Simulation summary

Calculations on Nb2Se3S (P3m1) with r2SCAN+rVV10 yield an interband ε2 (3 eV) of 9.3 and an interband ε2 (5 eV) of 11.
Calculations on CaCu6Sb2 (P4/mmm) with DFT (r2SCAN) yield an interband ε2 (3 eV) of 11 and an interband ε2 (5 eV) of 6.1.
Calculations on TiNbIn (P63/mmc) with DFT (r2SCAN) yield an interband ε2 (0.5 eV) of 60, an interband ε2 (0.75 eV) of 33, an interband ε2 (1 eV) of 37, an interband ε2 (1.25 eV) of 29, an interband ε2 (1.5 eV) of 26 and an interband ε2 (2 eV) of 25.
With DFT (r2SCAN), we obtain for Cu10Al3 (P63/m) an interband ε2 (3 eV) of 6.1 and an interband ε2 (5 eV) of 6.8.
With r2SCAN+rVV10, we obtain for La3SbSe2 (Immm) an interband ε2 (0.5 eV) of 6.9, an interband ε2 (0.75 eV) of 2.0, an interband ε2 (1 eV) of 1.2, an interband ε2 (1.25 eV) of 0.96, an interband ε2 (1.5 eV) of 1.3 and an interband ε2 (2 eV) of 3.7.
Calculations on La3Ir4Ga7 (C2/m) with DFT (r2SCAN) yield an interband ε2 (3 eV) of 13 and an interband ε2 (5 eV) of 8.9.
With DFT (r2SCAN), we obtain for BaMg5Si3 (Cmcm) an interband ε2 (0.5 eV) of 0.95, an interband ε2 (0.75 eV) of 1.9, an interband ε2 (1 eV) of 2.8, an interband ε2 (1.25 eV) of 11, an interband ε2 (1.5 eV) of 19 and an interband ε2 (2 eV) of 24.
With r2SCAN+rVV10, we obtain for SrAg2InSe4 (I-42m) an interband ε2 (3 eV) of 5.0 and an interband ε2 (5 eV) of 6.8.
Calculations on UBN (Cmcm) with DFT (r2SCAN) yield an interband ε2 (0.5 eV) of 33, an interband ε2 (0.75 eV) of 33, an interband ε2 (1 eV) of 31, an interband ε2 (1.25 eV) of 26, an interband ε2 (1.5 eV) of 21 and an interband ε2 (2 eV) of 19.
With r2SCAN+rVV10, we obtain for Cs3Pb2Br9 (P-3m1) an interband ε2 (0.5 eV) of 14, an interband ε2 (0.75 eV) of 4.9, an interband ε2 (1 eV) of 2.1, an interband ε2 (1.25 eV) of 1.1, an interband ε2 (1.5 eV) of 3.0 and an interband ε2 (2 eV) of 1.2.
Calculations on Hf2Rh5Ir (Pbam) with DFT (r2SCAN) yield an interband ε2 (3 eV) of 25 and an interband ε2 (5 eV) of 12.
With DFT (r2SCAN), we obtain for NiPd2Pt2 (R-3m) an interband ε2 (3 eV) of 11 and an interband ε2 (5 eV) of 5.0.